DFT results

At the DFT (r2SCAN) level, Ga5NpRu6 in Cmmm, orthorhombic shows a net spin moment of 0.11 Bohr magnetons per atom. According to r2SCAN+rVV10, O3Sn2Sr in Pcca, orthorhombic has a net spin moment of 0.00 Bohr magnetons per atom. At the DFT (r2SCAN) level, BaRhIn6 in P4/mmm shows a net spin moment of 0.00 Bohr magnetons per atom. At the DFT (r2SCAN) level, BNb2S MAX phase shows a net spin moment of 0.00 Bohr magnetons per atom. According to DFT (r2SCAN), Al2Cu2SeTe3 in C2, monoclinic has a net spin moment of 0.00 Bohr magnetons per atom. At the hybrid DFT (HSE06) level, MoO6W in Amm2, orthorhombic shows a net spin moment of 0.00 Bohr magnetons per atom. According to r2SCAN+rVV10, Ba3OTe2 in Pnma, orthorhombic has a net spin moment of 0.00 Bohr magnetons per atom. According to r2SCAN+D4, CdGe15Si16S48 in P1 has a net spin moment of 0.00 Bohr magnetons per atom. According to DFT (PBEsol), Sc5In6 in P4/mmm (remark: the magnetic order is undecided) has a net spin moment of 0.02 Bohr magnetons per atom. At the r2SCAN+rVV10 level, Hg4MgO5 in I-4m2, tetragonal shows a net spin moment of 0.00 Bohr magnetons per atom. According to DFT (r2SCAN), Au3Pd2 in Cmcm, orthorhombic has a net spin moment of 0.00 Bohr magnetons per atom. According to DFT (r2SCAN), alpha-BaO8P2Zr in C2/m, monoclinic has a net spin moment of 0.00 Bohr magnetons per atom. At the DFT (r2SCAN) level, Ga3Hf2Ni in Cm, monoclinic shows a net spin moment of 0.00 Bohr magnetons per atom. According to DFT (r2SCAN), fluorite-type AuGa2 has a net spin moment of 0.00 Bohr magnetons per atom. At the DFT (r2SCAN) level, BiCd4O(BO3)3 in Cm shows a net spin moment of 0.00 Bohr magnetons per atom. At the r2SCAN+rVV10 level, Bi2Pd5 in C2/m, monoclinic shows a net spin moment of 0.00 Bohr magnetons per atom.